| Compound | Space group | Method | Result | experiment |
|---|---|---|---|---|
| Li3AuF4 | I4/mmm, tetragonal | PBE | D_calc 5.185 g/cm3; mean nearest-neighbour distance 2.127 Å; lattice constant a 4.537 Å; c-axis lattice parameter 9.139 Å; mean first-shell distance at the F site 2.249 Å | - |
| CsRbNaScF6 | P4/nmm, tetragonal | PBEsol | D_calc 4.059 g/cm3; mean nearest-neighbour distance 2.251 Å; lattice constant a 6.140 Å; c-axis lattice parameter 8.688 Å | - |
| α-tin(II) oxide | P4/nmm, tetragonal | rVV10 | D_calc 5.977 g/cm3; mean nearest-neighbour distance 2.267 Å; lattice constant a 3.890 Å; c-axis lattice parameter 4.946 Å; minimum distance from Sn to any other atom 2.267 Å | density = 6.446 g/cm³ (tetragonal), a = 3.804, c = 4.826 Å (tetragonal PbO (B10) type) |
| ordered Si0.5Ge0.5 | I-4m2, tetragonal | PBEsol | D_calc 5.002 g/cm3; mean nearest-neighbour distance 2.559 Å; lattice constant a 4.930 Å; c-axis lattice parameter 2.751 Å; average nearest-neighbor distance at the 6-coordinate Si site 2.623 Å | - |
| CdScS2Cl | P2/m, monoclinic | r2SCAN | D_calc 3.658 g/cm3; mean nearest-neighbour distance 2.563 Å; lattice constant a 4.096 Å; b 3.665 Å; c-axis lattice parameter 8.003 Å; conventional unit cell angle β 103.8 degrees | - |
| Nb2Mo2Se7Te | P3m1 | PBE+D3(BJ) | D_calc 6.983 g/cm3; mean nearest-neighbour distance 2.577 Å; lattice constant a 3.378 Å; c-axis lattice parameter 25.47 Å; average nearest-neighbor distance at the 6-coordinate Nb site 2.585 Å | - |
| K3MoBr6 | Fm-3m, cubic | PBEsol | D_calc 3.304 g/cm3; mean nearest-neighbour distance 2.885 Å; lattice constant a 11.17 Å; mean first-shell distance at the Br site 2.560 Å | - |
| GeMoS3 | P21/m, monoclinic | PBEsol | D_calc 4.881 g/cm3; mean nearest-neighbour distance 2.393 Å; lattice constant a 6.371 Å; b 3.293 Å; c-axis lattice parameter 8.876 Å; conventional unit cell angle β 104.6 degrees | - |